We ran GGA-PBEsol on MgSiO₃ in C2/m, No. 12 and found that its mean Si NN distance is 1.624 Å.

We ran GGA-PBEsol on Mg₂SiGeO₆ in Cm, No. 8 and found that its mean Si NN distance is 1.634 Å and its mean Ge NN distance is 1.726 Å.

When Ge₅Si₂C₅ in Pm, No. 6 is calculated with r²SCAN, the mean Si NN distance is 1.897 Å.